Simulation summary

crystal  symmetry  system  method  remark  result
tantalum nitride (TaN)  #225  tensile loading in the [111] direction, uniaxial stress state  DFT-r2SCAN  in r2SCAN the structure is unstable, or nearly so, even before it's strained  volumetric strain at a tensile strain of 45% 21.6 %; volumetric strain at a tensile strain of 47.5% 23.5 %; volumetric strain at a tensile strain of 50% 25.4 %; volumetric strain at a tensile strain of 52.5% 27.2 %; volumetric strain at a tensile strain of 55% 29.1 %; volumetric strain at a tensile strain of 57.5% 31.0 %
SiC  P63mc  4H polytype, in shear on (11-20) along [0001], other stresses relaxed  DFT-r2SCAN  -  relative volume change at 21% shear strain -0.3 %; relative volume change at 24.5% shear strain -0.4 %; relative volume change at 28% shear strain -0.5 %; relative volume change at 31.5% shear strain -0.6 %
silicon (Si)  #227  ordered alloy formed by replacing 1 out of every 16 Si atoms with Sb, Si<sub>15</sub>Sb (F-43m), uncharged cell, stretched in the [111] direction with all other strains free to relax  DFT-r2SCAN  -  volumetric strain at a tensile strain of 1% 0.5 %; volumetric strain at a tensile strain of 2.5% 1.3 %; volumetric strain at a tensile strain of 5% 2.8 %; volumetric strain at a tensile strain of 7.5% 4.5 %; volumetric strain at a tensile strain of 10% 6.5 %; volumetric strain at a tensile strain of 12.5% 8.4 %
hafnia (HfO<sub>2</sub>)  #14  baddeleyite-type, a < b < c setting, β = 100°, fully relaxed uniaxial tension in the [100] direction  DFT-r2SCAN  -  volumetric strain at a tensile strain of 11.2% 5.1 %; volumetric strain at a tensile strain of 11.6% 5.2 %
AlAs  F-43m  in tension along [100], other stresses relaxed  DFT-r2SCAN  -  volumetric strain at a tensile strain of 1% 0.4 %; volumetric strain at a tensile strain of 2.5% 0.9 %; volumetric strain at a tensile strain of 5% 1.9 %; volumetric strain at a tensile strain of 7.5% 3.1 %; volumetric strain at a tensile strain of 10% 4.1 %; volumetric strain at a tensile strain of 12.5% 5.5 %
gallium nitride (GaN)  #186  hexagonal wurtzite, stretched by the same strain along both axes in (10-10), thickness unconstrained  DFT-r2SCAN  -  ΔV/V<sub>0</sub> at 12% biaxial strain 18.3 %
gallium(III) oxide (Ga<sub>2</sub>O<sub>3</sub>)  #12  beta gallium oxide type, a longest, b shortest, beta = 104 deg, shear loading on (100) parallel to [011], all other strains free to relax  DFT-r2SCAN  -  relative volume change at 1.4% shear strain 0.0 %; relative volume change at 3.5% shear strain -0.1 %; relative volume change at 7% shear strain -0.2 %; relative volume change at 10.5% shear strain -0.3 %; relative volume change at 14% shear strain -0.4 %; relative volume change at 17.5% shear strain -0.4 %
gallium arsenide (GaAs)  #216  tensile loading in the [111] direction, uniaxial stress state  DFT-r2SCAN  -  volumetric strain at a tensile strain of 15% 11.9 %; volumetric strain at a tensile strain of 17.5% 14.4 %
titanium nitride (TiN)  #225  [1-10] shear on (110) at fixed hydrostatic p = 8 GPa, other σ<sub>ij</sub> relaxed, σ and ε taken with respect to the unsheared state at p  DFT-r2SCAN  -  relative volume change at 1.4% shear strain 0.0 %; relative volume change at 3.5% shear strain 0.2 %; relative volume change at 7% shear strain 0.8 %; relative volume change at 10.5% shear strain 1.7 %
tungsten disilicide (WSi<sub>2</sub>)  #139  C11b lattice, tensile axis [100], 4 GPa isotropic pressure maintained, all other σ<sub>ij</sub> relaxed, σ and ε taken from the pressurized state  DFT-r2SCAN  -  volumetric strain at a tensile strain of 1% 0.6 %; volumetric strain at a tensile strain of 2.5% 1.6 %; volumetric strain at a tensile strain of 5% 3.1 %; volumetric strain at a tensile strain of 7.5% 4.6 %; volumetric strain at a tensile strain of 10% 6.2 %; volumetric strain at a tensile strain of 12.5% 7.6 %
SrTiO3  Pm-3m  cubic perovskite structure, in tension along [110], other stresses relaxed  DFT-r2SCAN  in r2SCAN the structure is unstable, or nearly so, even before it's strained; run without spin, though a magnetic state lies lower at the highest stress  volumetric strain at a tensile strain of 30% 22.4 %; volumetric strain at a tensile strain of 32.5% 25.0 %; volumetric strain at a tensile strain of 35% 27.3 %; volumetric strain at a tensile strain of 37.5% 29.9 %; volumetric strain at a tensile strain of 40% 32.2 %; volumetric strain at a tensile strain of 42.5% 34.6 %
cobalt disilicide (CoSi<sub>2</sub>)  #225  fluorite, sheared on the (001) plane in the [100] direction, all other stresses relaxed to zero  DFT-r2SCAN  past the first instability in r2SCAN  relative volume change at 28% shear strain -0.6 %; relative volume change at 29.1% shear strain -0.6 %; relative volume change at 30.3% shear strain -0.7 %; relative volume change at 31.5% shear strain -0.7 %
ruthenium aluminide (RuAl)  #221  (123)[11-1] shear loading, all other σ<sub>ij</sub> = 0  DFT-r2SCAN  run without spin, though a magnetic state lies lower at the highest stress; past the first instability in r2SCAN  relative volume change at 21% shear strain 2.3 %; relative volume change at 24.5% shear strain 3.0 %; relative volume change at 26% shear strain 3.4 %; relative volume change at 28% shear strain 3.9 %; relative volume change at 31.5% shear strain 4.7 %
aluminum nitride (AlN)  #186  ordered alloy formed by replacing 1 out of every 8 Al atoms with Mg, wurtzite, charge-neutral Al<sub>7</sub>MgN<sub>8</sub> supercell, space group P3m1, (10-10)[-12-10] shear, other stress components relaxed  DFT-r2SCAN  -  relative volume change at 1.4% shear strain 0.0 %; relative volume change at 3.5% shear strain 0.0 %; relative volume change at 7% shear strain -0.2 %; relative volume change at 10.5% shear strain -0.4 %; relative volume change at 14% shear strain -0.8 %; relative volume change at 17.5% shear strain -1.3 %
lithium niobate (LiNbO<sub>3</sub>)  #161  LiNbO<sub>3</sub>-type, uniaxial compression along [2-1-10], other stress components relaxed  DFT-r2SCAN  -  dilatation ΔV/V<sub>0</sub> at an applied compressive strain of 12% -4.9 %; dilatation ΔV/V<sub>0</sub> at an applied compressive strain of 14% -5.0 %; dilatation ΔV/V<sub>0</sub> at an applied compressive strain of 16% -4.7 %
ruthenium (Ru)  #194  under equibiaxial tensile strain in the (10-10) plane, relaxed along the normal  DFT-r2SCAN  past the first instability in r2SCAN  ΔV/V<sub>0</sub> at 15% biaxial strain 19.5 %; ΔV/V<sub>0</sub> at 16% biaxial strain 19.8 %
titanium disilicide (TiSi<sub>2</sub>)  #70  C54 structure, axes b < a < c, in biaxial tension in (001), equal strains in the plane, free along its normal  DFT-r2SCAN  -  ΔV/V<sub>0</sub> at 12% biaxial strain 21.5 %; ΔV/V<sub>0</sub> at 14% biaxial strain 25.2 %; ΔV/V<sub>0</sub> at 16% biaxial strain 28.9 %; ΔV/V<sub>0</sub> at 18% biaxial strain 32.5 %; ΔV/V<sub>0</sub> at 20% biaxial strain 36.0 %; ΔV/V<sub>0</sub> at 22% biaxial strain 39.7 %
InP  F-43m  in compression along [110], other stresses relaxed  DFT-r2SCAN  past the first instability in r2SCAN  dilatation ΔV/V<sub>0</sub> at an applied compressive strain of 14% -7.8 %; dilatation ΔV/V<sub>0</sub> at an applied compressive strain of 16% -9.2 %; dilatation ΔV/V<sub>0</sub> at an applied compressive strain of 18% -10.2 %; dilatation ΔV/V<sub>0</sub> at an applied compressive strain of 19% -10.6 %; dilatation ΔV/V<sub>0</sub> at an applied compressive strain of 20% -10.5 %; dilatation ΔV/V<sub>0</sub> at an applied compressive strain of 20.5% -10.6 %
silicon nitride (Si<sub>3</sub>N<sub>4</sub>)  #176  β-Si<sub>3</sub>N<sub>4</sub> structure, uniaxial strain perpendicular to (0001), in-plane lattice parameters fixed  DFT-r2SCAN  -  volumetric strain at a tensile strain of 18% 18.0 %; volumetric strain at a tensile strain of 21% 21.0 %; volumetric strain at a tensile strain of 24% 24.0 %; volumetric strain at a tensile strain of 27% 27.0 %; volumetric strain at a tensile strain of 30% 30.0 %; volumetric strain at a tensile strain of 33% 33.0 %
molybdenum (Mo)  #229  tensile loading in the [211] direction, uniaxial stress state  DFT-r2SCAN  -  volumetric strain at a tensile strain of 15% 5.5 %; volumetric strain at a tensile strain of 17.5% 6.5 %; volumetric strain at a tensile strain of 20% 7.1 %; volumetric strain at a tensile strain of 21.2% 7.3 %; volumetric strain at a tensile strain of 22.5% 7.0 %
Rh  Fm-3m  in tension along [111], other stresses relaxed  DFT-r2SCAN  run without spin, though a magnetic state lies lower at the highest stress; past the first instability in r2SCAN  volumetric strain at a tensile strain of 25% 17.0 %
Ge  Fd-3m  in biaxial tension in (100), equal strains in the plane, free along its normal  DFT-r2SCAN  -  ΔV/V<sub>0</sub> at 20% biaxial strain 8.8 %
molybdenum disilicide (MoSi<sub>2</sub>)  #139  C11b lattice, tensile axis [001], 8 GPa isotropic pressure maintained, all other σ<sub>ij</sub> relaxed, σ and ε taken from the pressurized state  DFT-r2SCAN  -  volumetric strain at a tensile strain of 1% 0.6 %; volumetric strain at a tensile strain of 2.5% 1.5 %; volumetric strain at a tensile strain of 5% 3.1 %; volumetric strain at a tensile strain of 7.5% 4.6 %; volumetric strain at a tensile strain of 10% 6.1 %
nickel monosilicide (NiSi)  #62  MnP-type phase, lattice parameters b < a < c, strained equibiaxially in tension parallel to (001), stress-free along the normal  DFT-r2SCAN  -  ΔV/V<sub>0</sub> at 10% biaxial strain 6.0 %; ΔV/V<sub>0</sub> at 11.2% biaxial strain 6.0 %; ΔV/V<sub>0</sub> at 11.7% biaxial strain 6.2 %; ΔV/V<sub>0</sub> at 12% biaxial strain 6.3 %; ΔV/V<sub>0</sub> at 12.5% biaxial strain 6.6 %; ΔV/V<sub>0</sub> at 13% biaxial strain 6.9 %
carbon (C)  #227  [111] compression with full transverse and shear relaxation  DFT-r2SCAN  -  dilatation ΔV/V<sub>0</sub> at an applied compressive strain of 0.8% -0.7 %; dilatation ΔV/V<sub>0</sub> at an applied compressive strain of 2% -1.8 %; dilatation ΔV/V<sub>0</sub> at an applied compressive strain of 4% -3.6 %; dilatation ΔV/V<sub>0</sub> at an applied compressive strain of 6% -5.3 %; dilatation ΔV/V<sub>0</sub> at an applied compressive strain of 8% -7.0 %; dilatation ΔV/V<sub>0</sub> at an applied compressive strain of 10% -8.7 %
nickel monoaluminide (NiAl)  #221  [111] compression with full transverse and shear relaxation  DFT-r2SCAN  past the first instability in r2SCAN  dilatation ΔV/V<sub>0</sub> at an applied compressive strain of 24% -15.7 %; dilatation ΔV/V<sub>0</sub> at an applied compressive strain of 26% -16.8 %; dilatation ΔV/V<sub>0</sub> at an applied compressive strain of 28% -17.9 %; dilatation ΔV/V<sub>0</sub> at an applied compressive strain of 30% -19.1 %
platinum dialuminide (PtAl<sub>2</sub>)  #225  cubic fluorite phase, [111] tensile loading, zero lateral and shear stresses  DFT-r2SCAN  -  volumetric strain at a tensile strain of 15% 3.4 %
aluminum (Al)  #225  (110)[001] shear loading, all other σ<sub>ij</sub> = 0  DFT-r2SCAN  past the first instability in r2SCAN  relative volume change at 21% shear strain 4.6 %; relative volume change at 24.5% shear strain 6.2 %; relative volume change at 28% shear strain 8.0 %; relative volume change at 31.5% shear strain 9.8 %; relative volume change at 35% shear strain 11.9 %
BaTiO3  P4mm  tetragonal perovskite structure, in tension along [110], other stresses relaxed  DFT-r2SCAN  in r2SCAN the structure is unstable, or nearly so, even before it's strained  volumetric strain at a tensile strain of 30% 19.9 %; volumetric strain at a tensile strain of 32.5% 22.2 %; volumetric strain at a tensile strain of 35% 24.6 %; volumetric strain at a tensile strain of 37.5% 27.0 %; volumetric strain at a tensile strain of 40% 29.1 %; volumetric strain at a tensile strain of 42.5% 31.7 %
iridium (Ir)  #225  (001)[110] shear loading, all other σ<sub>ij</sub> = 0  DFT-r2SCAN  past the first instability in r2SCAN  relative volume change at 10.5% shear strain 1.2 %; relative volume change at 14% shear strain 2.0 %; relative volume change at 17.5% shear strain 3.0 %; relative volume change at 21% shear strain 4.0 %
tungsten (W)  #229  [111] tensile test under a steady hydrostatic tensile preload of 2 GPa, otherwise free to deform, stress and strain zeroed after preloading  DFT-r2SCAN  -  volumetric strain at a tensile strain of 30% 12.5 %